Calculated properties

When a two-dimensional structure of AlPSiS (P3m1) (1L) is calculated with HSE06+D3 (remark: doubtful), the IP is 6.8 eV.

We ran PBEsol on Mn(i)⁰ in Au7Mn (I4/mmm) (32-atom host supercell, Au-rich regime) and found that its formation energy is 2.4 eV.

When Pb(Sb) (5-fold site) in Ir4MgSr2Sb3 (P-4m2) (site fraction 1/12) is calculated with r²SCAN+SOC (remark: doubtful: it includes the strain energy of another functional's geometry), the substitution energy E_sub is 1.1 eV.

When a (110)-oriented film of Zn5Cu4Pd (~8 Å thick, outermost Zn replaced by Mg) is calculated with HSE06, the calculated electronic band gap is 0.0 eV.

In the lab, undoped Bi2Fe4O9 (Pbam) shows a band gap of 2.1 eV (approximate value). We ran HSE06 on As substituting for Bi in Bi2Fe4O9 (Pbam) (1 in 4) (remark: not the ground state) and found that its calculated maximum bandgap in the neighbourhood of the Fermi energy is 2.736 eV, its calculated E_gap (HOMO-LUMO) is 2.736 eV, its total magnetic moment per cell is 40 μB and its largest atomic spin magnetic moment is 4.257 μB.

When Zn6Mg2SeSTe6 (Cm) is calculated with PBEsol, the E_f is -0.6 eV atom⁻¹.

We ran DD-r²SCANH on S(Cu)⁰ in CuCsS (Cmcm) (supercell size: 36 atoms) (remark: doubtful) and found that its total magnetic moment per cell is 1 μB.

We ran PBEsol on the (101) surface of InGa2Sn (P4/nmm) (4.1 Å film) and found that its average nearest-neighbor distance ⟨dNN⟩ is 2.853 Å, its slab thickness between the outermost nuclei is 3.723 Å and its smallest interatomic separation is 2.731 Å.

We ran HSE06 on the (100) surface of ordered SnS0.2Se0.8 (I4/mmm) (8.4 Å thin film) and found that its calculated lowest direct band-gap energy E_dir is 1.352 eV.

We ran LDA on Ca5LaAg4Ga2 (Cmmm) (close pair) (remark: doubtful: it includes the strain energy of another functional's geometry) and found that its pair interaction energy (negative = attractive) is 0.089 eV.

We ran PBEsol on MoPd2Ge3 (Pmc21) and found that its lowest zone-centre optic mode frequency (negative when imaginary) is 84.73 1/cm.

When CaRhGeSi2 (I4mm) is calculated with r2SCAN, the electronic density of states near the Fermi level (within about 0.4 eV) is 0.358 states/eV per atom.

When S substituting for F in Cs3TeO3F3 (R3) (1 in 9) is calculated with HSE06, the substitution energy E_sub is 4.8 eV.

We ran rev-vdW-DF2 on Sb4O2S2TeSe (Cm) and found that its E_f is -0.7 eV atom⁻¹.

We ran HSE06 on LiNa2PSe4 (I-4) and found that its length of lattice vector a is 7.146 Å, its unit-cell edge length c is 7.835 Å, its calculated density is 3.319 g/cc, its average nearest-neighbor distance ⟨dNN⟩ is 2.466 Å and its smallest interatomic separation is 2.209 Å.

When V(Bi)⁰ (next to 3 I, 2 S and 1 Te) in a sheet of Bi2STeI2 (relative to the pure elements, supercell of 36 atoms) is calculated with AM05 (remark: doubtful: it includes the strain energy of another functional's geometry), the formation energy is 2.3 eV.